First-principles data

When an In atom (neighbours O at 2.10, 2.21, 2.28 and 2.46 Å; nearest metal Ga at 2.87 Å; 2.55 Å from the defect) with the most spin in its sphere at an O vacancy holding one H (charge 0; as H on metal; the missing O was bonded to 1 In and 2 Ga; nearest metals Ga at 1.9 Å, In at 2.6 Å, Ga at 2.7 Å, In at 3.0 Å and In at 3.6 Å) in a-In–Ga–Zn–O with cation ratio In:Ga:Zn = 1:2:1 is calculated with HSE06 on r2SCAN geometries (remark: a learned potential made the glass; this form is never the stable one in HSE06), the s-channel spin population in the atom's projector augmented-wave sphere is 0.266 electrons, the spin-up minus spin-down p occupancy of the atom's PAW sphere is 0.089 electrons and the net spin of d character in the atom's projector augmented-wave sphere is -0.001 electrons.

We ran HSE06 on r2SCAN geometries on an In atom (neighbours O at 2.08, 2.12, 2.21, 2.24, 2.28 and 2.31 Å; nearest metal In at 3.17 Å; 5.89 Å from the defect) at an O vacancy holding one H (charge 0; as H on metal; the missing O was bonded to 1 In, 1 Ga and 2 Zn; nearest metals Ga at 1.8 Å, Zn at 2.1 Å, In at 2.4 Å, Zn at 2.6 Å and Ga at 2.6 Å) in amorphous InGaZnO4 quenched at 270 K/ps (remark: a learned potential made the glass; this form is never the stable one in HSE06) and found that its s-channel spin population in the atom's projector augmented-wave sphere is 0.002 electrons, its spin-up minus spin-down p occupancy of the atom's PAW sphere is 0.001 electrons and its net spin of d character in the atom's projector augmented-wave sphere is 0.001 electrons.

When an O atom (neighbours Ga at 1.83 Å (which has 4 O), Ga at 1.94 Å (4 O), Zn at 2.05 Å (4 O); 2.64 Å from the defect) at an O vacancy (charge +1; the missing O was bonded to 2 Ga and 1 Zn; nearest metals Ga at 1.6 Å, Ga at 1.8 Å, Zn at 2.5 Å, Ga at 3.0 Å and Zn at 3.3 Å) in amorphous Ga-Zn oxide (Ga:Zn = 1:1) is calculated with r²SCAN (remark: a learned potential made the glass; this form is never the stable one in HSE06), the s-channel spin population in the atom's projector augmented-wave sphere is 0.010 electrons and the spin-up minus spin-down p occupancy of the atom's PAW sphere is 0.114 electrons.

When an In atom (neighbours O at 2.08, 2.13, 2.15, 2.18, 2.21 and 2.44 Å; nearest metal Zn at 3.09 Å; 4.77 Å from the defect) at an O vacancy (charge +1; the missing O was bonded to 3 In; nearest metals In at 2.1 Å, In at 2.2 Å, In at 2.6 Å, In at 3.3 Å and Zn at 3.5 Å) in a-In–Ga–Zn–O with cation ratio In:Ga:Zn = 2:1:2 is calculated with r²SCAN (remark: a learned potential made the glass; this form is never the stable one in HSE06), the s-channel spin population in the atom's projector augmented-wave sphere is 0.002 electrons, the spin-up minus spin-down p occupancy of the atom's PAW sphere is 0.001 electrons and the net spin of d character in the atom's projector augmented-wave sphere is 0.000 electrons.

We ran r²SCAN on an O atom (neighbours Ga at 1.81 Å (which has 4 O), Ga at 1.96 Å (5 O), Ga at 2.01 Å (4 O); 2.83 Å from the defect) at an O vacancy holding two H (charge +1; as one H on metal and a hydroxyl; the missing O was bonded to 3 Ga; nearest metals Ga at 1.9 Å, Ga at 1.9 Å, Ga at 2.5 Å, Ga at 3.3 Å and Ga at 3.5 Å) in a-Ga2O3 (remark: a learned potential made the glass; this form is never the stable one in HSE06) and found that its s-channel spin population in the atom's projector augmented-wave sphere is 0.011 electrons and its spin-up minus spin-down p occupancy of the atom's PAW sphere is 0.068 electrons.

When an O atom (neighbours In at 2.09 Å (which has 5 O), Ga at 2.11 Å (5 O), In at 2.28 Å (5 O), In at 2.31 Å (6 O); 2.58 Å from the defect) at an O vacancy (charge +1; the missing O was bonded to 3 In and 1 Ga; nearest metals In at 1.9 Å, In at 2.0 Å, Ga at 2.4 Å, In at 2.8 Å and Zn at 3.3 Å) in amorphous In-Ga-Zn oxide (In:Ga:Zn = 2:1:1) is calculated with HSE06 on r2SCAN geometries (remark: a learned potential made the glass; it may ionize in a larger cell; this form is never the stable one in HSE06), the s-channel spin population in the atom's projector augmented-wave sphere is 0.008 electrons and the spin-up minus spin-down p occupancy of the atom's PAW sphere is 0.043 electrons.

We ran HSE06 on r2SCAN geometries on an O atom (neighbours Ga at 2.01 Å (which has 5 O), Ga at 2.02 Å (5 O), In at 2.10 Å (4 O), In at 2.25 Å (5 O); 3.41 Å from the defect) at an O vacancy (charge +1; the missing O was bonded to 1 In, 1 Ga and 1 Zn; nearest metals Ga at 1.7 Å, Zn at 2.0 Å, In at 2.1 Å, In at 3.2 Å and Zn at 3.5 Å) in a-In–Ga–Zn–O with cation ratio In:Ga:Zn = 2:3:1 (remark: a learned potential made the glass; this form is never the stable one in HSE06) and found that its s-channel spin population in the atom's projector augmented-wave sphere is 0.006 electrons and its spin-up minus spin-down p occupancy of the atom's PAW sphere is 0.048 electrons.

We ran HSE06 on r2SCAN geometries on an H atom (neighbours Zn at 1.76 Å (which has 4 O), Zn at 1.81 Å (3 O), Zn at 2.11 Å (4 O); nearest O at 2.32 and 2.52 Å) with the most spin in its sphere at interstitial H (charge 0; as H on metal; nearest metals Zn at 1.8 Å, Zn at 1.8 Å, Zn at 2.1 Å, Zn at 2.4 Å and Ga at 3.0 Å) in a-In–Ga–Zn–O with cation ratio In:Ga:Zn = 1:3:6 (remark: a learned potential made the glass; the structure isn't a minimum in HSE06; this form is never the stable one in HSE06) and found that its s-channel spin population in the atom's projector augmented-wave sphere is 0.187 electrons.

We ran r²SCAN on an In atom (neighbours O at 2.09, 2.12, 2.14, 2.19 and 2.23 Å; nearest metal Zn at 2.98 Å; 2.37 Å from the defect) at an O vacancy holding one H (charge 0; as H on metal; the missing O was bonded to 2 In and 2 Zn; nearest metals Zn at 2.0 Å, In at 2.1 Å, In at 2.4 Å, Zn at 3.0 Å and Zn at 3.1 Å) in amorphous In-Zn-O with In:Zn = 1:3 (remark: a learned potential made the glass; this form is never the stable one in HSE06) and found that its s-channel spin population in the atom's projector augmented-wave sphere is -0.001 electrons, its spin-up minus spin-down p occupancy of the atom's PAW sphere is -0.001 electrons and its net spin of d character in the atom's projector augmented-wave sphere is 0.000 electrons.

When an O atom (neighbours Ga at 1.87 Å (which has 3 O), Zn at 2.14 Å (5 O), In at 2.21 Å (5 O), In at 2.32 Å (5 O); 2.86 Å from the defect) at an O vacancy (charge +1; the missing O was bonded to 2 Ga and 1 Zn; nearest metals Ga at 1.8 Å, Ga at 1.9 Å, Zn at 2.2 Å, Zn at 3.6 Å and Zn at 3.7 Å) in a-In–Ga–Zn–O with cation ratio In:Ga:Zn = 1:4:1 is calculated with HSE06 on r2SCAN geometries (remark: a learned potential made the glass; this form is never the stable one in HSE06), the s-channel spin population in the atom's projector augmented-wave sphere is 0.004 electrons and the spin-up minus spin-down p occupancy of the atom's PAW sphere is 0.052 electrons.

We ran LAK on r2SCAN geometries on a Ga atom (neighbours O at 1.83, 1.88 and 1.90 Å; H at 1.84 Å; nearest metal Ga at 2.75 Å; 1.64 Å from the defect) at an O vacancy holding one H (charge 0; as H on metal; the missing O was bonded to 3 Ga; nearest metals Ga at 1.6 Å, Ga at 1.9 Å, Ga at 2.1 Å, Ga at 3.6 Å and Ga at 3.6 Å) in amorphous Ga-Zn oxide (Ga:Zn = 2:1) (remark: a learned potential made the glass; this form is never the stable one in HSE06) and found that its s-channel spin population in the atom's projector augmented-wave sphere is 0.049 electrons, its spin-up minus spin-down p occupancy of the atom's PAW sphere is 0.051 electrons and its net spin of d character in the atom's projector augmented-wave sphere is 0.012 electrons.

We ran r²SCAN on a Ga atom (neighbours O at 1.88, 1.92, 1.92, 1.99 and 2.00 Å; nearest metal Ga at 2.72 Å; 3.74 Å from the defect) at an O vacancy (charge +1; the missing O was bonded to 2 Ga and 1 Zn; nearest metals Ga at 1.9 Å, Ga at 2.0 Å, Zn at 2.5 Å, Ga at 3.0 Å and Ga at 3.2 Å) in amorphous Ga-Zn-O with Ga:Zn = 5:1 (remark: a learned potential made the glass; this form is never the stable one in HSE06) and found that its s-channel spin population in the atom's projector augmented-wave sphere is 0.002 electrons, its spin-up minus spin-down p occupancy of the atom's PAW sphere is 0.001 electrons and its net spin of d character in the atom's projector augmented-wave sphere is 0.000 electrons.

When an O atom (neighbours Ga at 1.93 Å (which has 5 O), Zn at 1.97 Å (4 O), Zn at 2.05 Å (4 O); 2.64 Å from the defect) at interstitial H (charge 0; as H on metal; nearest metals Zn at 1.7 Å, Zn at 1.7 Å, Zn at 2.6 Å, Zn at 2.8 Å and Zn at 3.1 Å) in amorphous In-Ga-Zn oxide (In:Ga:Zn = 2:1:3) is calculated with HSE06 on r2SCAN geometries (remark: a learned potential made the glass; this form is never the stable one in HSE06), the s-channel spin population in the atom's projector augmented-wave sphere is 0.004 electrons and the spin-up minus spin-down p occupancy of the atom's PAW sphere is 0.155 electrons.

We ran r²SCAN on a Ga atom (neighbours O at 1.85, 1.85, 1.89 and 2.19 Å; H at 1.69 Å; nearest metal Ga at 2.96 Å; 1.69 Å from the defect) at an O vacancy holding one H (charge 0; as H on metal; the missing O was bonded to 3 Ga; nearest metals Ga at 1.9 Å, Ga at 1.9 Å, Ga at 2.0 Å, Ga at 3.1 Å and Ga at 3.6 Å) in amorphous In-Ga-O with In:Ga = 1:5 (remark: a learned potential made the glass; this form is never the stable one in HSE06) and found that its s-channel spin population in the atom's projector augmented-wave sphere is 0.008 electrons, its spin-up minus spin-down p occupancy of the atom's PAW sphere is 0.010 electrons and its net spin of d character in the atom's projector augmented-wave sphere is 0.003 electrons.

We ran LAK on r2SCAN geometries on an O atom (neighbours Ga at 1.81 Å (which has 3 O), In at 2.07 Å (5 O), In at 2.16 Å (5 O); 2.71 Å from the defect) at an O vacancy (charge +1; the missing O was bonded to 1 In and 2 Ga; nearest metals Ga at 1.8 Å, In at 2.3 Å, Ga at 3.0 Å, Zn at 3.1 Å and Ga at 3.4 Å) in a-In–Ga–Zn–O with cation ratio In:Ga:Zn = 1:1:2 (remark: a learned potential made the glass; it may ionize in a larger cell; this form is never the stable one in HSE06) and found that its s-channel spin population in the atom's projector augmented-wave sphere is 0.011 electrons and its spin-up minus spin-down p occupancy of the atom's PAW sphere is 0.062 electrons.

When an O atom (neighbours Zn at 1.89 Å (which has 4 O), Zn at 1.93 Å (4 O), In at 2.09 Å (5 O); 3.3 Å from the defect) at an O vacancy (charge +1; the missing O was bonded to 3 In; nearest metals In at 2.0 Å, In at 2.0 Å, In at 2.2 Å, Zn at 3.2 Å and Zn at 3.2 Å) in amorphous In-Zn oxide (In:Zn = 1:5) is calculated with HSE06 on r2SCAN geometries (remark: a learned potential made the glass; it may ionize in a larger cell; this form is never the stable one in HSE06), the s-channel spin population in the atom's projector augmented-wave sphere is 0.004 electrons and the spin-up minus spin-down p occupancy of the atom's PAW sphere is 0.057 electrons.

When an In atom (neighbours O at 2.12, 2.12, 2.13 and 2.24 Å; nearest metal Zn at 3.02 Å; 2.12 Å from the defect) with the most spin in its sphere at an O vacancy (charge +1; the missing O was bonded to 4 In; nearest metals In at 2.1 Å, In at 2.3 Å, In at 2.4 Å, In at 2.4 Å and Zn at 3.3 Å) in amorphous In-Zn oxide (In:Zn = 1:1) is calculated with HSE06 on r2SCAN geometries (remark: a learned potential made the glass; it may ionize in a larger cell; this form is never the stable one in HSE06), the s-channel spin population in the atom's projector augmented-wave sphere is 0.068 electrons, the spin-up minus spin-down p occupancy of the atom's PAW sphere is 0.035 electrons and the net spin of d character in the atom's projector augmented-wave sphere is 0.005 electrons.

When an O atom (neighbours In at 2.06 Å (which has 5 O), In at 2.07 Å (4 O), In at 2.19 Å (6 O); 2.23 Å from the defect) at an O vacancy (charge +1; the missing O was bonded to 2 In and 1 Ga; nearest metals Ga at 1.7 Å, In at 2.1 Å, In at 2.4 Å, Ga at 3.4 Å and Zn at 3.5 Å) in a-In–Ga–Zn–O with cation ratio In:Ga:Zn = 3:1:2 is calculated with LAK on r2SCAN geometries (remark: a learned potential made the glass; this form is never the stable one in HSE06), the s-channel spin population in the atom's projector augmented-wave sphere is 0.005 electrons and the spin-up minus spin-down p occupancy of the atom's PAW sphere is 0.060 electrons.

We ran LAK on r2SCAN geometries on an In atom (neighbours O at 2.09, 2.10, 2.20 and 2.25 Å; nearest metal In at 3.17 Å; 2.09 Å from the defect) with the most spin in its sphere at an O vacancy (charge +1; the missing O was bonded to 3 In; nearest metals In at 2.1 Å, In at 2.5 Å, In at 2.6 Å, In at 3.1 Å and In at 3.3 Å) in amorphous In-Zn-O with In:Zn = 5:1 (remark: a learned potential made the glass; it may ionize in a larger cell; this form is never the stable one in HSE06) and found that its s-channel spin population in the atom's projector augmented-wave sphere is 0.124 electrons, its spin-up minus spin-down p occupancy of the atom's PAW sphere is 0.061 electrons and its net spin of d character in the atom's projector augmented-wave sphere is -0.002 electrons.

We ran HSE06 on r2SCAN geometries on an In atom (neighbours O at 2.06, 2.13, 2.20, 2.26 and 2.33 Å; nearest metal Zn at 3.05 Å; 2.18 Å from the defect) with the most spin in its sphere at an O vacancy (charge +1; the missing O was bonded to 4 In; nearest metals In at 2.2 Å, In at 2.3 Å, In at 2.4 Å, In at 2.5 Å and In at 3.2 Å) in amorphous In-Ga-Zn oxide (In:Ga:Zn = 4:2:3) (remark: a learned potential made the glass; it may ionize in a larger cell; this form is never the stable one in HSE06) and found that its s-channel spin population in the atom's projector augmented-wave sphere is 0.049 electrons, its spin-up minus spin-down p occupancy of the atom's PAW sphere is 0.020 electrons and its net spin of d character in the atom's projector augmented-wave sphere is 0.005 electrons.

When a Ga atom (neighbours O at 1.84, 1.95, 2.02 and 2.06 Å; nearest metal Ga at 2.73 Å; 1.74 Å from the defect) with the most spin in its sphere at an O vacancy (charge +1; the missing O was bonded to 1 In and 2 Ga; nearest metals Ga at 1.7 Å, Ga at 1.8 Å, In at 2.5 Å, In at 3.5 Å and In at 3.8 Å) in amorphous In-Ga oxide (In:Ga = 1:1) is calculated with r²SCAN (remark: a learned potential made the glass; this form is never the stable one in HSE06), the s-channel spin population in the atom's projector augmented-wave sphere is 0.069 electrons, the spin-up minus spin-down p occupancy of the atom's PAW sphere is 0.083 electrons and the net spin of d character in the atom's projector augmented-wave sphere is 0.010 electrons.

We ran r²SCAN on a Ga atom (neighbours O at 1.80, 1.90 and 1.92 Å; nearest metal In at 3.03 Å; 2.33 Å from the defect) with the most spin in its sphere at an O vacancy holding one H (charge 0; as H on metal; the missing O was bonded to 1 In and 3 Ga; nearest metals Ga at 1.7 Å, In at 2.2 Å, Ga at 2.3 Å, Ga at 2.4 Å and Ga at 3.0 Å) in amorphous In-Ga-Zn oxide (In:Ga:Zn = 1:3:2) (remark: a learned potential made the glass; this form is never the stable one in HSE06) and found that its s-channel spin population in the atom's projector augmented-wave sphere is 0.081 electrons, its spin-up minus spin-down p occupancy of the atom's PAW sphere is 0.098 electrons and its net spin of d character in the atom's projector augmented-wave sphere is 0.009 electrons.